{"compound": "monoclinic ordered Sn₀.₅Si₃.₅C", "space_group": "Cm", "system": "V_C (q = 0) (next to 2 Si), 30-atom cell", "method": "r2SCAN", "remark": "doubtful: the result may have an error that comes from the set-up or the analysis", "mean outward NN displacement Δr around the defect [Å]": -0.021}